Simulation summary

Formula, Symmetry, Case, Functional, Result
Ni2Cu13, #2, "neutral carbon in an interstitial position, 30-atom host supercell, Cu-rich regime", GGA-PBEsol, E_f 2.2 eV
HoPtSi, #62, "(100)-oriented surface, film thickness 3.5 Å", GGA-PBEsol, total magnetic moment per atom 1.2 μ_B/atom
MgLaNiAl, -, "slab model of the (110) surface, around 8 Å in thickness, indices relative to the ordered structure's axes", TASK, electronic DOS in a window of about ±0.2 eV centered on the Fermi energy 0.632 states/eV per atom
Lu2BiO2, #139, "(101)-oriented surface, film thickness 3.6 Å", r2SCAN+D3(BJ)-ATM, electronic DOS in a window of about ±0.2 eV centered on the Fermi energy 0.319 states/eV per atom